| Crystal | Symmetry | System | Method | Remark | Result |
|---|---|---|---|---|---|
| AlNiRuTi | #99 | - | LDA | doubtful: it includes the strain energy of another functional's geometry | E_f -0.64 eV per atom |
| BiSbTe3 | - | sheet, double layer, interlayer rotation 180°, Te–Te eclipsed across the interface | PBE+D3(BJ) | - | calculated Eg 0.65 eV |
| NiCoFePd | #47 | - | MACE-MPA-0 (machine-learned potential) | - | G_Hill 90.76 GPa; VRH Young's modulus 233.3 GPa; Γ-point frequency of the computational cell's topmost phonon branch 234.9 cm⁻¹ |
| Ag | Fm-3m | - | SCAN | doubtful | D(E) averaged from about 0.4 eV below to about 0.4 eV above EF 0.255 states/eV per atom |
| WTe2 | - | sheet, two layers, turned 180°, Te over a hollow | LDA | - | ionization potential 4.97 eV |
| PdCuSnBi | P3m1 | - | r²SCAN | - | volume 20.8 Å^3/atom |
| Pb2Cs2Br3Cl3 | #166 | (1+1) SL | PET-OMat-S (machine-learned potential) | - | G_Hill 8.41 GPa; VRH Young's modulus 22.12 GPa |
| Cu3Sn | P63/mmc | - | PBE | - | D(E) averaged from about 0.4 eV below to about 0.4 eV above EF 0.271 states/eV per atom |
| AlInN2 | #156 | - | PW91 | - | volume 13.4 Å^3/atom |
| platinum dioxide | - | sheet, double layer, interlayer rotation 180°, O–O eclipsed across the interface | LDA | - | bilayer binding energy 0.053 J/m2 |
| Zr2TiHfN4 | #187 | (1+1) SL | PBEsol | - | D(E) averaged from about 0.4 eV below to about 0.4 eV above EF 0.289 states/eV per atom |
| ScSbSe2Te | - | sheet, two layers, turned 180°, Te over Se | PBE+D3(BJ) | - | a-axis lattice constant 3.979 Å; nearest-neighbor distance averaged over all atoms 2.799 Å; out-of-plane distance between the outermost atoms 17.16 Å; centre-to-centre interlayer spacing 10.39 Å |
| chalcopyrite silver aluminum sulfide | #122 | - | PBEsol+D3 | doubtful: it includes the strain energy of another functional's geometry | E_f -0.84 eV per atom |
| MoSeTe | - | sheet | revPBE | doubtful | EA 4.09 eV |
| CdMgS2 | #122 | - | PBEsol | - | E_f -1.02 eV per atom |
| Ge2TeS3 | #5 | - | PET-MAD-S 1.6+D3(BJ) (machine-learned potential) | - | volume 26.2 Å^3/atom |